DFT (LDA) gives rhombohedral Bi2 Ge2 Te5 (R3m) a theoretical band gap of 0.2 eV. DFT-PBEsol predicts that monoclinic Al1 Cu2 O4 Sc1 (P2/m) has a lowest optical phonon at the zone centre (negative if imaginary) of 56.07 cm⁻¹, a mean electronic relative permittivity of 6.005 and a long-wavelength refractive index (mean over directions) of 2.451. DFT-PBEsol gives rhombohedral Li2 Nb1 O6 Ta1 (R-3) a volume of 11 Å³/atom. DFT-PBEsol gives VW2CN2 (P3m1) (at 2 GPa) a volume of 11 Å³/atom. DFT (r2SCAN) predicts that cubic C2 Sc1 Ta1 (Fd-3m) (remark: doubtful: it includes the strain energy of another functional's geometry) has an energy relative to the R-3m order of 0.269 meV/atom. DFT-PBE predicts that ZrAlB4 (Pmmm) has a formation energy of -0.4 eV/atom. DFT-PBEsol gives cubic Ba2 Bi1 O6 Y1 (Fm-3m) (keeping the Ba2YNbO6 lattice) a mean distance to the nearest neighbour of 2.249 Å and a mean distance from the Bi site to its 6 nearest neighbours of 2.057 Å. PET-OMat-S (machine-learned potential) predicts that cubic Au2 Tl1 Y1 (Fm-3m) (at a pressure of 1 GPa) has a volume of 22 Å³/atom.